Calculated properties

Mn in place of Ga or In at the interface of In0.5Ga0.5As on InP(001), 1.43×10¹⁴ per cm² / r2SCAN / relative energy (In site in bulk-like InP vs. main interface site) 0.08 eV / energy at the In site in the seventh atomic layer of InP relative to the main interface site 0.08 eV / site energy for In-site substitution in the third atomic plane of InP (referenced to the main interfacial site) 0.03 eV / site energy w.r.t. the main interface site (substituting for In, 1st InP atomic layer) 0.01 eV / solute energy relative to the main interface site (substituted for Ga, second atomic layer on the In$_{0.5}$Ga$_{0.5}$As side) 0.00 eV / relative energy (In site in bulk-like In$_{0.5}$Ga$_{0.5}$As vs. main interface site) 0.05 eV
Pm$\bar{3}$m ZrRu(110) deposited on Fm$\bar{3}$m GeTe(100) / r2SCAN+rVV10 / shortest interatomic distance across the interface 2.40 angstrom / dipole-induced potential shift at the interface -0.04 eV
YAs/AlGaN$_2$(0001) interface / r2SCAN / interfacial energy γ 1.38 J/m^2
YCo5 on 6H-SiC(0001) / r2SCAN with HSE06 band edges (remark: this method failed its lab check) / n-type Schottky barrier height 1.08 eV / p-type Schottky barrier height 1.83 eV
Cu(111) on a rhombohedral oxyfluoride-structured YOF(0001) substrate / r2SCAN+rVV10 with HSE06 band edges / n-type Schottky barrier height 3.31 eV
TiOs on α-Ga2O3(0001) / r2SCAN with HSE06 band edges (remark: this method failed its lab check) / n-type Schottky barrier height 0.04 eV / p-type Schottky barrier height 4.58 eV
Rh$_3$W on a-HfO$_2$ / r2SCAN (remark: a learned potential made the glass; this method failed a lab check: effective work function on HfO₂) / eWF 4.441 eV
Os$_3$Pd on a-ZrO$_2$ / r2SCAN (remark: a learned potential made the glass; this method failed a lab check: effective work function on HfO₂) / eWF 4.512 eV